Simulation summary

We ran PBEsol on neutral antisite Cu on the Au sublattice in PtAu2Cu4 in I4/mmm (relative to the pure elements, supercell of 28 atoms) and found that its formation enthalpy is 0.32 eV.

We ran MACE-MPA-0 (machine-learned potential) on a neutral Ge vacancy (8-fold site) in BaMg4Ge3 in P4/mmm (32-atom cell, from the pure elements) and found that its formation enthalpy is 1.91 eV.

We ran PET-OMat-S (machine-learned potential) on a neutral Te-site vacancy (site 3 of 6) in HfZrPtTe6 in P3m1 (relative to the pure elements, supercell of 36 atoms) (remark: doubtful: it includes the strain energy of another functional's geometry) and found that its formation enthalpy is 2.82 eV.

We ran PET-MAD-S 1.6 (machine-learned potential) on a neutral Sb-site vacancy (site 2 of 4) in SnGeSb4Te8 in Pm (relative to the pure elements, supercell of 28 atoms) (remark: doubtful: it includes the strain energy of another functional's geometry) and found that its formation enthalpy is 0.27 eV.

We ran HSE06 on a neutral C-site vacancy (next to 2 Mo, 3 Ti and 1 W) in WTi3Mo2C6 in C2/m (relative to the pure elements, supercell of 36 atoms) (remark: doubtful: it includes the strain energy of another functional's geometry) and found that its formation enthalpy is -0.31 eV.

When a neutral Si-site vacancy in Ba3SiCl2 in Immm (relative to the pure elements, supercell of 30 atoms) is calculated with HSE06 (remark: doubtful: it includes the strain energy of another functional's geometry), the formation enthalpy is 1.55 eV.

When a neutral Pt vacancy (next to 4 Co and 8 Cu) in Co3Pt2Cu3 in Pmmm (32-atom cell, from the pure elements) is calculated with GAM (remark: doubtful: it includes the strain energy of another functional's geometry), the formation enthalpy is 2.20 eV.

When a neutral Ta vacancy (site 3 of 4) in Ta8Nb5 in P-1 (26-atom cell, Ta-rich) is calculated with HSE06 (remark: doubtful: it includes the strain energy of another functional's geometry), the formation enthalpy is 3.56 eV.

When a neutral As self-interstitial in Hg2AsCl2 in C2/m (relative to the pure elements, supercell of 40 atoms) is calculated with PBEsol+D3(BJ) (remark: doubtful: it includes the strain energy of another functional's geometry), the formation enthalpy is 1.28 eV.

When a neutral C-site vacancy (next to 1 Ti and 5 Zr) in Zr2TiC2 in C2/m (relative to the pure elements, supercell of 30 atoms) is calculated with r²SCAN+SOC (remark: doubtful: it includes the strain energy of another functional's geometry), the formation enthalpy is 2.49 eV.

When a neutral Ag-site vacancy in AgCuAl3 in I4mm (relative to the pure elements, supercell of 45 atoms) is calculated with HSE06 (remark: doubtful: it includes the strain energy of another functional's geometry), the formation enthalpy is 0.30 eV.

When neutral antisite Mo on the Fe sublattice in MgMoFe4 in F-43m (relative to the pure elements, supercell of 24 atoms) is calculated with SevenNet-l3i5 (machine-learned potential), the formation enthalpy is 0.17 eV.

We ran PBEsol on neutral antisite C on the As sublattice in Hf4InC2As in P-6m2 (relative to the pure elements, supercell of 32 atoms) and found that its formation enthalpy is 3.12 eV.

We ran HSE06 on a neutral F-site vacancy (4-fold site) in K2NaCdF6 in I4/m (relative to the pure elements, supercell of 30 atoms) (remark: doubtful: it includes the strain energy of another functional's geometry) and found that its formation enthalpy is -0.53 eV.

When a neutral H interstitial in UBC in Cmcm (24-atom cell, from the pure elements) is calculated with PBEsol+SOC (remark: doubtful: it includes the strain energy of another functional's geometry), the formation enthalpy is 0.04 eV.

When a neutral Ca-site vacancy (8-fold site) in Ca4Ag3Ge in R-3m (relative to the pure elements, supercell of 32 atoms) is calculated with MACE-MPA-0 (machine-learned potential), the formation enthalpy is 1.55 eV.

When neutral antisite Ga on the Al sublattice (site 4 of 5) in GaAl5P2As4 in P3m1 (relative to the pure elements, supercell of 48 atoms) is calculated with HSE06 (remark: doubtful: it includes the strain energy of another functional's geometry), the formation enthalpy is 0.43 eV.

When a neutral Bi-site vacancy (site 1 of 2) in BaBi4O6Cl2 in I4/mmm (relative to the pure elements, supercell of 26 atoms) is calculated with optB86b-vdW (remark: doubtful: it includes the strain energy of another functional's geometry), the formation enthalpy is 4.73 eV.

When neutral antisite Al on the Ga sublattice (site 2 of 6) in Ga3AlN3P in P3m1 (relative to the pure elements, supercell of 48 atoms) is calculated with HSE06 (remark: doubtful: it includes the strain energy of another functional's geometry), the formation enthalpy is -0.90 eV.

When a neutral Sn-site vacancy in RhSn4 in C2/m (Rh-rich environment, 30 atoms per supercell) is calculated with PET-OMat-S (machine-learned potential) (remark: doubtful: the cell, or its vacuum, may be too small for this result), the formation enthalpy is 0.59 eV.

We ran SevenNet-l3i5 (machine-learned potential) on a neutral O-site vacancy (site 2 of 3) in CaMg3O4 in Pmmm (relative to the pure elements, supercell of 32 atoms) and found that its formation enthalpy is 6.84 eV.

We ran r²SCAN+SOC on a neutral Ga-site vacancy (site 2 of 5) in Ba2InGa7 in P-4m2 (relative to the pure elements, supercell of 30 atoms) (remark: doubtful: it includes the strain energy of another functional's geometry) and found that its formation enthalpy is 0.72 eV.

When a neutral Sn vacancy (next to 3 Ge and 1 Sn) in Sn2SiGe3 in P1 (24-atom cell, from the pure elements) is calculated with PET-OMat-S (machine-learned potential), the formation enthalpy is 1.92 eV.

We ran r2SCAN on the neutral O interstitial in cubic perovskite caesium manganese chloride (relative to the pure elements, supercell of 30 atoms) and found that its formation enthalpy is 1.16 eV.